Computed values

When the etch step (*F)2(*O)2(*OH)Zn → the surface without it + ZnF2(g) (ZnF2 leaving; once the site has reacted with 2 HF) on bare a-InGaZnO4 slab (1.16 nm² surface cell) is calculated with r2SCAN+rVV10 (remark: one patch of a glass that a learned potential made; other bonds change too), the zero-point correction to the reaction energy (to the separated products) is -0.03 eV. We ran r2SCAN ΔSCF on r2SCAN+rVV10 geometries on a surface Mo atom (bonded to 10 Mo, and to Cl of the adsorbate; level with the adsorbate-free surface's top heavy atom; one of 5 alike) beside the adsorbed product of the step SiCl4 → SiCl3* + Cl* on uncovered (110) face of molybdenum (adsorbate coverage of 0.89 per nm²) (remark: its lab check passed, but had no case like this; the product may have lower forms) and found that its core-level Mo 3d5/2 binding energy (from the Fermi level, calibrated to one measured line) is 227.75 eV, its core-level Mo 3d5/2 binding-energy shift (relative to the substrate's own line) is -0.14 eV, its initial-state part of the Mo 3d5/2 shift (relative to the substrate's own line) is 0.02 eV and its final-state (screening) part of the Mo 3d5/2 shift (relative to the substrate's own line) is -0.16 eV. When interstitial H2 in a-InGaZnO with In:Ga:Zn = 3:2:1 (εF at the CBM, chemical potential taken from H2 gas) is calculated with HSE06 (relaxed in HSE06) (remark: a learned potential made the glass; not checked against measurements), the standard deviation over sites beside voids of the formation energy (charge 0, where H2 stays whole) is 0.12 eV. When a free-standing (0001)-cut membrane of corundum-structured Al2O3 (R-3c) comprising 8 cationic layers (orientation given for a 4.8 × 4.8 × 13.0 Å bulk cell, top and bottom each with 1 × (O exchanged for 2 Cl) per 20 Å²) is calculated with r2SCAN+rVV10 (remark: not checked against measurements), the surface energy (mean of both faces, relative to the crystal and free HCl and H2O at 0 K) is 1.7 J/m², the energy relative to the bulk α (corundum, R-3c) phase and free HCl and H2O at 0 K is 257.4 meV per cation, the energy change from the bare film (per O replaced by 2 Cl, taking up HCl and giving off H2O, negative if favorable) is -0.563 eV, the magnitude of the difference between its faces' vacuum levels is 0.00 eV and the change in ionisation energy from the bare film (from the bulk band edge, mean of both faces) is 3.28 eV. We ran rev-vdW-DF2//r2SCAN+rVV10 on the reaction Sb (adatom) + As (top layer) → Sb (top layer) + As (adatom) (an adatom's exchange into the top layer) on clean InAs(110) (1.57 nm² cell) (remark: not checked against measurements; a lower path may exist) and found that its activation barrier is 0.83 eV and its reverse barrier is 0.47 eV. We ran RPBE at r2SCAN's lattice on the hydrogen interstitial neighboring the fluorine interstitial in wurtzite GaN (P63mc, #186) (defect charge 0, Cs point symmetry) and found that its bond length H-N (at the defect) is 1.014 Å, its distance H···F (to the nearest acceptor that the defect's H faces) is 1.921 Å and its bond length F-H (at the defect) is 1.921 Å. When an As dangling bond (backed by two Ga and one As) near the interface of Al2O3 on As-terminated GaAs(001) (1.2 Å into the GaAs from interface 1, the upper As-terminated (001) face of GaAs against Al2O3, total charge 0, reaction: As• + H2 → As-H + H) is calculated with hybrid DFT (HSE06) (remark: one path at one site in one model; the dangling bond's spin starts on another atom; a route with other bond changes is lower; the released atom ends up bonded, not free; not checked against measurements), the forward barrier is 0.73 eV and the reverse barrier is 0.58 eV. When the second transition state for Si–O bond cleavage by aqueous F⁻ in the SiO2 cluster model Si(OH)3-OSiH3 (6 further explicit waters, etchant at 1 mol/L, associative path; at this point: Si-O breaks) is calculated with ωB97M-V/SMD//B3LYP-D4, the Si-O Wiberg bond order (bond to the leaving group) is 0.24, the intrinsic atomic orbital charge on the central Si is 1.93 e and the intrinsic atomic orbital charge on the leaving O is -1.03 e. When the gas-phase dissociative ionization e⁻ + SiMeI3 → SiI3⁺ + CH3 + 2 e⁻ is calculated with CCSD(T)//ωB97X-D3(BJ) (remark: not checked against measurements), the thermochemical threshold energy at 0 K is 10.81 eV. When the reaction O-H* + Hf(OtBu)4 → O-Hf(OtBu)3* + tBuOH (Hf(OtBu)4 = tetrakis(tert-butoxo)hafnium) at a full inhibitor layer of butylphosphonic acid (bound by BuPO3H2 + OH* → PC4H10O3* + H2O; 3.4 per nm²), less one molecule per cell, on amorphous SiO2 with 4.1×10¹⁴ OH/cm² (cell footprint 1.45 nm², gas pressure set to 10 Pa) is calculated with transition-state theory on r2SCAN+rVV10 (remark: not checked against measurements; from a constrained structure, not a true saddle; one patch of a glass that a learned potential made; the separated products may be too high; the slab has a lower form; with estimated vibrations), the log10 of the net rate per site in s⁻¹, ignoring competing reactions (150 °C) is -17.5, the log10 of the net rate per site in s⁻¹, ignoring competing reactions (250 °C) is -15.7 and the log10 of the net rate per site in s⁻¹, ignoring competing reactions (350 °C) is -14.5. When Zr-alloyed RP Sr4Ti3O10 (1 Ti → Zr per 2 f.u.) (SG C2/m, stress = 0, ideal RP axes a ≤ b) is calculated with r2SCAN+rVV10 (remark: not checked against measurements), the lattice constant a is 3.914 Å, the lattice constant b is 3.914 Å, the lattice constant c is 28.414 Å, the volume per formula unit is 217.64 Å³ and the mean bond angle at the anions that join octahedra is 172.9 degrees. We ran ωB97M-V//ωB97X-D3(BJ) on the gas-phase dissociative ionization e⁻ + SiF(OMe)2 → Si(OMe)2 + F⁺ + 2 e⁻ (remark: not checked against measurements) and found that its thermochemical threshold energy at 0 K is 21.78 eV. When a sulfur dopant on a silicon site in zincblende Si0.5Ge0.5 (ordered-alloy cell, N↑ − N↓ equivalent to 0 μB with defect charge +2 and 1 μB with defect charge +1) is calculated with HISS (remark: such values missed their lab check), the relaxation energy (charge +2, from the geometry of charge +1) is 0.03 eV, the Huang Rhys factor (charge +2, from the geometry of charge +1) is 1.2, the effective phonon energy (charge +2, along the +2/+1 configuration coordinate) is 28 meV, the relaxation energy (charge +1, from the geometry of charge +2) is 0.03 eV, the Huang Rhys factor (charge +1, from the geometry of charge +2) is 1.2 and the effective phonon energy (charge +1, along the +2/+1 configuration coordinate) is 28 meV. We ran detailed balance with unit sticking on r2SCAN+rVV10//rev-vdW-DF2 on Ti(N(CH3)2)3Cp adsorbed on Si-terminated C49-TiSi2(021) (axes a < c < b) (remark: the same calculation in rev-vdW-DF2 missed its lab check on binding energies) and found that its log10 of the desorption rate constant in s⁻¹ (200 °C) is 6.9, its log10 of the desorption rate constant in s⁻¹ (300 °C) is 9.2 and its log10 of the desorption rate constant in s⁻¹ (400 °C) is 10.9. We ran DFT (r2SCAN) on the hydrogen interstitial neighboring the hydrogen interstitial in 4H-SiC (minimum-energy configuration at every charge state) (remark: the pair may not be bound; not checked against measurements) and found that its relaxation volume (charge -2, Fermi level at the valence band top) is 5.6 Å³, its relaxation volume (charge -2, Fermi level at the conduction band bottom) is 4.9 Å³, its slope of the formation energy with tensile biaxial strain in the (001) plane (charge -2, Fermi level at the valence band top) is -49 meV/%, its slope of the formation energy with tensile strain under uniaxial stress along [100] (charge -2, Fermi level at the valence band top, minimum over orientations) is -25 meV/% and its slope of the formation energy with tensile strain under uniaxial stress along [100] (charge -2, Fermi level at the valence band top, maximum over orientations) is -14 meV/%. We ran ωB97X-D3(BJ) on gaseous GaEt3⁻ (doublet, anion of: triethylgallium (TEGa)) (remark: the ion is at best metastable) and found that its Hirshfeld charge on the Ga atom is 0.07 e, its Hirshfeld charge on each ethyl ligand is -0.36 e, its Hirshfeld spin population on the Ga atom is 0.69 and its Hirshfeld spin population on each ethyl ligand is 0.1. We ran DFT (r2SCAN) on monoclinic (P21/c) ZrO2 with Si on 6.25% of the cation sites (clamped to the polar phase's (111) plane at +1% biaxial strain, in its own lowest orientation, one quasi-random Zr30Si2O64 cell) (remark: not checked against measurements; the monoclinic phase is strongly distorted) and found that its shortest edge of the pseudocubic cell is 5.079 Å, its middle edge of the pseudocubic cell is 5.251 Å and its longest edge of the pseudocubic cell is 5.471 Å. We ran rev-vdW-DF2 on scission of surface-bound CH3C(CH2)(CH3)NH2 into surface-bound CH3C(CH2)CH3 and NH2 on the N/Ti termination of TiN(100) (remark: this method missed its lab check) and found that its activation barrier from the adsorbed reactant is 0.86 eV. We ran r2SCAN+rVV10 on RuO4 on pristine freestanding graphene (intact molecule, surface coverage 0.77 nm^-2) (remark: not checked against measurements) and found that its adsorption energy (negative if bound) is -0.48 eV. When isopropanol adsorbed on clean (110) facet of W (cell footprint 1.13 nm², gas pressure set to 10 Pa) is calculated with transition-state theory on r2SCAN+rVV10, the log10 of the equilibrium fractional coverage by the intact molecule, ignoring reactions (250 °C) is -1.1. When the gas-phase reaction AlH(CH3)2 → AlH(CH2) + CH4 is calculated with RPBE//PBE0-D3(BJ) (remark: the same calculation in ωB97M-V missed its lab check on main-group barriers), the activation enthalpy at 298 K (one step) is 292.2 kJ/mol. When an AbA CbC-stacked heterobilayer of Janus H-MoSTe (Te-Mo-S from bottom to top) on MoSe2 (site order bottom to top, uppercase = anion, coherently strained layers) is calculated with HSE06 on r2SCAN+rVV10 geometries (remark: not checked against measurements), the valence band maximum relative to the vacuum above (at Γ) is -6.377 eV, the share of the valence band maximum on layer 1 from the bottom is 1 %, the share of the valence band maximum on layer 2 from the bottom is 99 %, the conduction band minimum relative to the vacuum above (at K) is -5.406 eV, the share of the conduction band minimum on layer 1 from the bottom is 100 % and the share of the conduction band minimum on layer 2 from the bottom is 0.00 %. We ran ωB97X-D3(BJ) on gaseous IrO(OH)2⁻ (singlet, anion of: dihydroxooxoiridium) (remark: a ground state's spin is unsure) and found that its shortest Ir-O distance (center to ligand) is 1.703 Å, its longest Ir-O distance (center to ligand) is 1.982 Å, its smallest O-Ir-O angle is 77 degrees and its largest O-Ir-O angle is 137 degrees. When the third transition state in the aqueous cleavage of the Si-Si bond of SiH2F-SiH3 (a cluster model of silicon) by OH⁻ (3 further explicit waters, etchant at 1 mol/L, associative path; at this point: H transfer) is calculated with ωB97M-V/SMD//B3LYP-D4, the intrinsic atomic orbital charge on the central Si is 1.42 e and the intrinsic atomic orbital charge on the leaving Si is -0.12 e. We ran ωB97X-D3(BJ) on the gas-phase reaction HCl + Si(NH2)4 → NH3 + SiCl(NH2)3 (second reactant: a molecular model of an amino group; surface modeled: silicon nitride) and found that its H-N distance (new bond in the first product) is 1.01 Å, its H-N Mayer bond order (new bond in the first product) is 1.00, its Si-Cl distance (new bond in the second product) is 2.07 Å, its Si-Cl Mayer bond order (new bond in the second product) is 1.10 and its Hirshfeld charge on the Si in the second product is 0.44 e. When Hf0.5Zr0.5O2 (Pca2₁) doped with Ce at 6.25% of the cation sublattice ((001) epitaxial film, +1% biaxial strain, alloy modeled by one Hf15Zr15Ce2O64 SQS) is calculated with DFT (PBEsol) (remark: not checked against measurements), the calculated band gap (counting any defect levels) is 2.0 eV. When gaseous TaCl3(dmae) (name: trichloro(2-dimethylaminoethoxo)tantalum) is calculated with ωB97M-V//ωB97X-D3(BJ) (remark: not checked against measurements), the adiabatic electron affinity is 1.03 eV. When the reaction cyclo[C(CCH2)CCHCHCH]* → cyclo[CCCHCHCH]* + CH2C* on Si-terminated NiSi2(111) is calculated with rev-vdW-DF2 (remark: this method missed its lab check), the activation barrier from the adsorbed reactant is 1.61 eV. We ran DFT (r2SCAN) on an unsupported nanowire of diameter 1.47 nm with its axis along [111], made of Au (Fm-3m, #225) (69 atoms per unit cell) and found that its density of states at the Fermi level is 0.348 states/(eV atom). We ran DD-r2SCAN on an osmium dopant on a zirconium site in monoclinic ZrO2 (P21/c, #14) (μ_tot(q = +2) = 2 μB, μ_tot(q = +1) = 3 μB) and found that its mass-weighted displacement ΔQ between the charge states (+2/+1) is 4.76 amu^½ Å and its largest displacement of an atom between the charge states (+2/+1) is 0.51 Å. We ran scalar-relativistic Hartree-Fock on an isolated pair of neutral Rb and Ag atoms (lowest electronic state found, head-on collision, by centre-of-mass energy) (remark: not checked against measurements) and found that its distance of closest approach (at 1000 eV) is 0.672 Å and its distance of closest approach (at 3000 eV) is 0.4746 Å. We ran B2GP-PLYP-D3(BJ)//ωB97X-D3(BJ) on the electron-induced cleavage of a free V(SH)3 molecule into neutral V(SH)2, the SH⁺ fragment ion and 2 outgoing electrons (remark: not checked against measurements) and found that its thermochemical threshold energy at 0 K is 13.17 eV.